Computed values

Calculations on a loss peak (mostly the bend of OH bonded to Si) in the infrared difference spectrum (after less before, reacting groups only, field normal to the surface, 20 cm-1 line width) of the step O-H* + SiH3(NiPr2) → O-SiH3* + HNiPr2 on amorphous SiO2 with 4.1 OH per nm² (1.5 nm² cell) with r²SCAN+rVV10 (remark: not checked against measurements; one small patch, and a learned potential made the glass; the product may have lower forms) yield an infrared intensity lost (per cell, as that of one line of the same height) of 11 km/mol.